DFT results

Formula; Space group; Case; Functional; Remark; Result
In5NP4; R3m; +3% [0001] uniaxial strain; GGA-PBEsol; -; min. optical phonon freq. at Γ (imag. as negative) 37.30 cm^-1
Ru2AlSi; Fm-3m; -; SevenNet-l3i5 (machine-learned potential); -; min. optical phonon freq. at Γ (imag. as negative) 189.4 cm^-1
In4Co4BiSb3; P-43m; -; AM05; -; near-Fermi-level density of states (DOS, window half-width ≈ 0.4 eV) 0.741 states/eV per atom
CoAu2CuSn2; Immm; +1.5% [100] uniaxial strain; PBEsol+DMFT; not the ground state; "largest long-lived d-shell local moment in the paramagnetic state 0.633 Bohr magnetons; largest instantaneous d-shell magnetic moment 1.497 Bohr magnetons; QP mass enhancement 1.712"
TaHfW4Mo2; P-4m2; -; PET-MAD-S 1.6 (machine-learned potential); -; "Hill shear modulus 94.59 GPa; Young's modulus (Voigt–Reuss–Hill average) 244.8 GPa; elastic stiffness constant C11 325.0 GPa; elastic stiffness constant C12 133.9 GPa; elastic stiffness constant C13 136.1 GPa; elastic stiffness constant C33 318.7 GPa"
Al2PBi; I-42d; +3% [001] uniaxial strain; PBEsol on HSE06 bands+SOC; doubtful; average electron mobility perpendicular to the stress at 300 K 548.6 cm²/(V s)
Sn3Ge2Si; P3m1; -; GGA-PBEsol; -; "min. optical phonon freq. at Γ (imag. as negative) 40.28 cm^-1; average lattice thermal conductivity at 300 K 29.86 W m-1 K-1; in-plane (⊥ c) lattice thermal conductivity at 300 K 30.08 W m-1 K-1; κL,c(300 K) 29.41 W m-1 K-1; Tr(κL)/3 at 300 K with zero isotopic mass variance 32.88 W m-1 K-1"
BeCu2BrCl3; Cm; (010) in-plane biaxial strain of -2.4%, no out-of-plane cell relaxation; RS-DDH; -; calculated Eg 4.9 eV
Zr3V3C2N4; P3m1; -; HSE; -; formation energy from the elements -1.1 eV/atom
ordered InTa0.5Nb0.5O4; P2; (010) in-plane biaxial strain of +1.5%, no out-of-plane cell relaxation; GGA-PBEsol; -; "min. optical phonon freq. at Γ (imag. as negative) 105.6 cm^-1; relative permittivity εr (electronic contribution, averaged over directions) 5.214; n_avg (long-wavelength limit, mean over directions) 2.283"
La3Tl2Al; C2/m; -; HSE; -; mean atomic volume 30 Å³/atom
CaMgNb2B8; Immm; -; r²SCAN+SOC; -; formation energy from the elements -0.6 eV/atom
AlGa2NAs2; Imm2; ε = +2.25% along [100], all other strain components zero; HSE; -; calculated minimum vertical band gap 0.410 eV
ordered Sn0.5Si0.25Ge0.25; Imm2; -; r²SCAN; -; mean atomic volume 28 Å³/atom
V2MoRh; Fm-3m; -; r²SCAN+SOC; -; near-Fermi-level density of states (DOS, window half-width ≈ 0.2 eV) 1.232 states/eV per atom
Rb3NaAuICl2; Pm; -; vdW-DF-cx; -; hole effective mass mh* harmonically averaged over directions 2.277 m_0